Task: estimate the PET-MAD (a learned potential) result for a Σ3(111) CSL boundary in Mo hosting oxygen in interstitial void no. 1.
Answer: segregation energy per defect -2.36 eV and GB excess volume 0.385 angstrom

Q: What does r2SCAN (on a learned potential's structure, grain ang: 14, mesh ang: 45, relaxed ang: 9) give for a Σ5(210) grain boundary in Cu with C in hole 2, in a 2-fold cell?
A: The segregation energy per defect is -0.94 eV and the grain boundary formation energy is 0.48 J/m².